DFT results

With MS1, we obtain for the (010) surface of IrCo2Cu2Al5 (C2/m) (8.0 Å film) (remark: doubtful: it includes the strain energy of another functional's geometry) a surface energy of 1.90 J m⁻².
With LDA, we obtain for NbV2S6 (P-31m, #162) a magnetic moment of 0.11 Bohr magnetons per atom.
With PBEsol, we obtain for BaSrPt (P3m1) (remark: without LO-TO splitting) a top zone-centre optical mode of 121 1/cm.
Calculations on the (010) surface plane of LaPTe (Pnma, #62) (8.0 Å thick film) with optPBE-vdW yield an electron affinity (EA) of 4.44 eV.
Calculations on MnPtCu2 (I4/mmm, #139) with HSE06 yield a calculated energy gap of 0.00 eV.
With rev-vdW-DF2, we obtain for NbPt2Se2STe3 (Cm) a volume of 24.1 Å³/atom.
With MACE-MPA-0 (machine-learned potential), we obtain for Hf_{Zr} in ZrPt6Sn (P4/mmm, #123) (site fraction 1/4) a ΔE_sub of -0.31 eV.
Calculations on TiNb2C (P63/mmc, #194) with PBEsol+DMFT yield a largest local d moment surviving at long times in the paramagnet of 0.307 μ_B, a maximum short-time (τ = 0) d-shell moment of 1.698 μ_B and a mass enhancement m*/m of 1.182.
Calculations on Fe_{In} (site 1 of 2) in InBP2 (P3m1, #156) (site fraction 1/8) with r2SCAN yield a DOS within ~0.4 eV of EF of 0.177 states/eV per atom.
Calculations on Li_{Pd} in L12 TiPd3 (site fraction 1/24) with HSEsol yield a DOS within ~0.4 eV of EF of 0.619 states/eV per atom.
Calculations on the (101) surface plane of Ta3WMn2 (P4/mmm, #123) (11.7 Å thick film) with SOGGA (remark: doubtful: the result may owe much to the strain of another method's geometry) yield a maximum site-projected spin moment of 3.637 μ_B.
Calculations on HgZn2Te3 (Cc, #9) with HSE06 yield a formation enthalpy of -0.50 eV atom⁻¹.
Calculations on NbW3Mo8 (Cmmm, #65) with HSE06 yield a DOS within ~0.4 eV of EF of 0.418 states/eV per atom.
Calculations on Bi_{Ge} (site 1 of 4) in Ge2Si (P-3m1, #164) (site fraction 1/24) with HSE06 yield a calculated largest gap near EF of 0.757 eV and a calculated HOMO-LUMO energy gap ΔEHL of 0.000 eV.
Calculations on the (100) surface plane of CaPdAgSi2 (I-4m2, #119) (4.2 Å thick film) with HSEsol yield a calculated energy gap of 0.00 eV.
With PBEsol, we obtain for Hf2RhAu3 (P4mm, #99) an incompressibility of 186 GPa.